Computed values

InGaTe3 (P21/c, #14) | r2SCAN+rVV10 | ⟨q_Bader⟩(In) 0.87 e | ⟨q_Bader⟩(Ga) 0.68 e | ⟨q_Bader⟩(Te) -0.52 e
Ca3Y3MgS8 (R-3m, #166) | r2SCAN | ⟨q_Bader⟩(Ca) 1.49 e | ⟨q_Bader⟩(Y) 1.96 e | ⟨q_Bader⟩(Mg) 1.71 e | ⟨q_Bader⟩(S) -1.51 e
CuGeTeO6 (C2/c, #15) | r2SCAN+U | ⟨q_Bader⟩(Cu) 1.37 e | ⟨q_Bader⟩(Ge) 2.54 e | ⟨q_Bader⟩(Te) 3.43 e | ⟨q_Bader⟩(O) -1.22 e
MnFeIr6 (P4/mmm, #123) | r2SCAN | ⟨q_Bader⟩(Mn) 1.04 e | ⟨q_Bader⟩(Fe) 0.91 e | ⟨q_Bader⟩(Ir) -0.32 e
Ni2RhSn (C2/m, #12) | r2SCAN | ⟨q_Bader⟩(Ni) -0.05 e | ⟨q_Bader⟩(Rh) -0.54 e | ⟨q_Bader⟩(Sn) 0.64 e
K2SiTe5 (I4/mcm, #140) | r2SCAN+rVV10 | ⟨q_Bader⟩(K) 0.80 e | ⟨q_Bader⟩(Si) 0.83 e | ⟨q_Bader⟩(Te) -0.49 e
C2H5Li2NO6S (Pna21, #33) | r2SCAN+rVV10 | ⟨q_Bader⟩(Li) 0.91 e | ⟨q_Bader⟩(C) 1.03 e | ⟨q_Bader⟩(O) -1.42 e | ⟨q_Bader⟩(N) -1.14 e | ⟨q_Bader⟩(H) 0.34 e | ⟨q_Bader⟩(S) 4.09 e
PSe (C2/m, #12) | r2SCAN+rVV10 | ⟨q_Bader⟩(P) 0.28 e | ⟨q_Bader⟩(Se) -0.28 e
YbAuIn (P-62m) | r2SCAN | ⟨q_Bader⟩(Yb) 1.42 e | ⟨q_Bader⟩(Au) -1.46 e | ⟨q_Bader⟩(In) 0.03 e
Pt3Ga2Bi (Cmcm, #63) | r2SCAN | ⟨q_Bader⟩(Pt) -0.77 e | ⟨q_Bader⟩(Ga) 0.79 e | ⟨q_Bader⟩(Bi) 0.73 e
NaAl11O17 (R3m, #160) | r2SCAN | ⟨q_Bader⟩(Na) 0.92 e | ⟨q_Bader⟩(Al) 2.58 e | ⟨q_Bader⟩(O) -1.72 e
Sr6ZnGa3 (P21/m, #11) | r2SCAN | ⟨q_Bader⟩(Sr) 1.19 e | ⟨q_Bader⟩(Zn) -1.98 e | ⟨q_Bader⟩(Ga) -1.72 e
ScHfRuIr (F-43m, #216) | r2SCAN | ⟨q_Bader⟩(Sc) 1.60 e | ⟨q_Bader⟩(Hf) 1.68 e | ⟨q_Bader⟩(Ru) -1.24 e | ⟨q_Bader⟩(Ir) -2.04 e
Hf6N (P-31m, #162) | r2SCAN | ⟨q_Bader⟩(Hf) 0.33 e | ⟨q_Bader⟩(N) -2.00 e
La5Au2Zn (I4/mcm) | r2SCAN | ⟨q_Bader⟩(La) 1.05 e | ⟨q_Bader⟩(Au) -1.84 e | ⟨q_Bader⟩(Zn) -1.56 e
Ca2GaGe3 (Fmmm, #69) | r2SCAN | ⟨q_Bader⟩(Ca) 1.39 e | ⟨q_Bader⟩(Ga) -0.34 e | ⟨q_Bader⟩(Ge) -0.82 e
C20H13ClO3 (P-1) | r2SCAN+rVV10 | ⟨q_Bader⟩(C) 0.14 e | ⟨q_Bader⟩(H) 0.08 e | ⟨q_Bader⟩(O) -1.19 e | ⟨q_Bader⟩(Cl) -0.22 e
VAsTe (Immm, #71) | r2SCAN | ⟨q_Bader⟩(V) 1.14 e | ⟨q_Bader⟩(As) -0.61 e | ⟨q_Bader⟩(Te) -0.54 e
Ir (R-3m) | r2SCAN | ⟨q_Bader⟩(Ir) 0.00 e
C24H20N6O2 (P-1, #2) | r2SCAN+rVV10 | ⟨q_Bader⟩(C) 0.31 e | ⟨q_Bader⟩(H) 0.14 e | ⟨q_Bader⟩(O) -1.23 e | ⟨q_Bader⟩(N) -1.31 e
Rb2Pt3USe6 (Fmmm, #69) | r2SCAN+rVV10 | ⟨q_Bader⟩(Rb) 0.83 e | ⟨q_Bader⟩(Pt) -0.08 e | ⟨q_Bader⟩(U) 1.96 e | ⟨q_Bader⟩(Se) -0.56 e
BaYAgF6 (P-31c, #163) | r2SCAN | ⟨q_Bader⟩(Ag) 0.77 e | ⟨q_Bader⟩(Ba) 1.76 e | ⟨q_Bader⟩(Y) 2.38 e | ⟨q_Bader⟩(F) -0.82 e
BaPoO3 (P21/m, #11) | r2SCAN | ⟨q_Bader⟩(Ba) 1.64 e | ⟨q_Bader⟩(Po) 2.18 e | ⟨q_Bader⟩(O) -1.27 e
Zr3Cu3Zn8 (Immm) | r2SCAN | ⟨q_Bader⟩(Zr) 1.48 e | ⟨q_Bader⟩(Cu) -0.34 e | ⟨q_Bader⟩(Zn) -0.43 e
Sc2Tl (P63/mmc) | r2SCAN | ⟨q_Bader⟩(Sc) 1.24 e | ⟨q_Bader⟩(Tl) -2.48 e
Li2TlScI6 (R3, #146) | r2SCAN+rVV10 | ⟨q_Bader⟩(Li) 0.91 e | ⟨q_Bader⟩(Tl) 0.59 e | ⟨q_Bader⟩(Sc) 1.81 e | ⟨q_Bader⟩(I) -0.70 e
EuCmV2O8 (I-4m2, #119) | r2SCAN | ⟨q_Bader⟩(Eu) 2.19 e | average QTAIM charge on Cm 2.25 e | ⟨q_Bader⟩(V) 2.26 e | ⟨q_Bader⟩(O) -1.12 e
C4H2N5NaO (P21/c, #14) | r2SCAN+rVV10 | ⟨q_Bader⟩(Na) 0.90 e | ⟨q_Bader⟩(C) 0.79 e | ⟨q_Bader⟩(O) -1.29 e | ⟨q_Bader⟩(N) -0.81 e | ⟨q_Bader⟩(H) 0.62 e
Sc6Sb3As2Te (C2/m) | r2SCAN | ⟨q_Bader⟩(Sc) 1.61 e | ⟨q_Bader⟩(Sb) -1.58 e | ⟨q_Bader⟩(As) -1.79 e | ⟨q_Bader⟩(Te) -1.34 e
Ti3Ag (P4/nmm, #129) | r2SCAN | ⟨q_Bader⟩(Ti) 0.17 e | ⟨q_Bader⟩(Ag) -0.50 e
La6NiGa2 (P-62m, #189) | r2SCAN | ⟨q_Bader⟩(La) 0.78 e | ⟨q_Bader⟩(Ni) -1.61 e | ⟨q_Bader⟩(Ga) -1.54 e
Sc3Al2B2 (Cmmm, #65) | r2SCAN | ⟨q_Bader⟩(Sc) 1.42 e | ⟨q_Bader⟩(Al) -0.70 e | ⟨q_Bader⟩(B) -1.43 e